DFT results

Ta3O7F [P2/c] by r2SCAN+rVV10 => formation energy -3.20 eV/atom
SbO(AsO$_4$) [P2$_1$2$_1$2$_1$] by HSE06 => calculated least direct gap 4.11 eV
BaSn$_2$ [P$\bar{3}$m1] by r²SCAN => density 5.77 g/cm³, energy above competing phases -51 meV/atom, cohesive energy 3.55 eV/atom, states at Fermi level 0.04 per eV per atom
KBr$_2$(ClO$_2$) [C2] by r²SCAN (remark: without LO-TO splitting) => highest zone-center phonon 846 cm-1
CaPdSb [Pnma] by PBE => density 6.44 g/cm³, energy above competing phases -116 meV/atom, cohesive energy 3.70 eV/atom, states at Fermi level 0.49 per eV per atom
Fr$_2$PoO$_3$ [P2$_1$/c], temperature: 300 by r²SCAN => lattice thermal conductivity in its best direction at 300 K by the Boltzmann equation in r2SCAN 0.64 W/(m K), mean lattice thermal conductivity with one isotope of each element at 300 K by the Boltzmann equation in r2SCAN 0.57 W/(m K), share of the heat-carrying phonons' scattering that is by four-phonon collisions at 300 K by the Boltzmann equation in r2SCAN 16 %, free path beyond which half of the heat is carried at 300 K by the Boltzmann equation in r2SCAN 8.3 nm, lattice thermal conductivity along a at 300 K by the Boltzmann equation in r2SCAN 0.46 W/(m K), lattice thermal conductivity along b at 300 K by the Boltzmann equation in r2SCAN 0.64 W/(m K)
CaBe2Ge2-type As2NdNi2 by a learned potential, Reuss's bound at 300 K, on a structure that the potential relaxed and DFT didn't => Reuss bulk modulus at 300 K by a learned potential 123.5 GPa
Tl$_4$OCl$_2$ [I$\bar{4}$2m] by HSE06 => calculated least direct gap 1.62 eV
CuZnTeI [P3m1] by r2SCAN with spin-orbit coupling => share of the conduction edge's spins on one axis in r2SCAN 50 %, spin splitting at the conduction edge in r2SCAN 0.000 meV, spin splitting at the valence edge in r2SCAN 1 meV, split-off energy of the valence edge in r2SCAN 0.465 eV, linear coefficient of the conduction edge's spin splitting in r2SCAN 0.25 eV Å
wurtsalt ZnZrN$_2$ [P3m1] by r2SCAN+rVV10 => formation energy -1.18 eV/atom
BaRuB [P4/nmm] by PBEsol => magnetic moment 0.21 μB/atom
SbPSO$_7$ [P1], element: Sb by r²SCAN => range of the isomer shifts of ¹²¹Sb's sites 0.00 mm/s, quadrupole coupling of ¹²¹Sb 13.19 mm/s
HgBr [I4/mmm] by r2SCAN+D4 => holes' least distance to the next band, among the states near their edge 0.43 eV, hole mass in the lightest direction 0.70 mₑ, hole mass in the heaviest direction 4.59 mₑ, holes' distance to the next band at their edge 0.75 eV
BaBiO2I [Cmcm] by r2SCAN+rVV10 => magnetic moment 0.00 μB/atom
MgCd$_2$MoO$_6$ [R3] by r2SCAN with spin-orbit coupling => spin splitting at the valence edge in r2SCAN 8 meV, Rashba coefficient of the valence edge in r2SCAN 0.10 eV Å, share of the valence edge's spins on one axis in r2SCAN 100 %, overall share of the valence edge's spins on one axis in r2SCAN 97 %, spin splitting at the conduction edge in r2SCAN 2 meV
LaThN$_2$Br [P3m1], temperature: 300 by Boltzmann equation in PET-MAD, on a structure that the potential relaxed and DFT didn't => share of the lattice thermal conductivity that is tunnelling between modes at 300 K by the Boltzmann equation in a learned potential 1 %, share of the heat-carrying phonons' scattering that is by four-phonon collisions at 300 K by the Boltzmann equation in a learned potential 10 %, free path beyond which half of the heat is carried at 300 K by the Boltzmann equation in a learned potential 41.3 nm
NaNH$_2$ [C2] by r2SCAN+D3 => density 1.67 g/cm³ [lab value: NaNH2 (orthorhombic, Fddd): density 1.39 g/cm³]
GaGe$_2$Te [P$\bar{3}$m1] by r2SCAN+D4 => electron effective mass 0.19 m_e
LaCuO$_3$ [Pm$\bar{3}$m] by r2SCAN+rVV10 => magnetic moment 0.00 μB/atom
SrPa$_2$Pt$_3$P$_3$ [P$\bar{6}$m2] by PBEsol => density 11.65 g/cm³, states at Fermi level 0.72 per eV per atom
K$_2$NbO$_3$Cl [Aem2] by at 0 K, r2SCAN+rVV10 => largest clamped Pockels coefficient r 55.39 pm/V, largest clamped n³r 421.0 pm/V, clamped n³r over the permittivity along the field in the best direction 14.50 pm/V
Na$_2$ZrCl$_6$ [P2$_1$2$_1$2$_1$] by HSE06 => calculated band gap 4.97 eV
CsCu$_4$P$_2$ [Cmmm] by r²SCAN => magnetic moment 0.00 μB/atom
SbF$_3$ [C2/m] by r2SCAN+rVV10 => formation energy -2.44 eV/atom [lab value: SbF3 (orthorhombic, Ama2): formation enthalpy -915.5 kJ/mol (298 K)]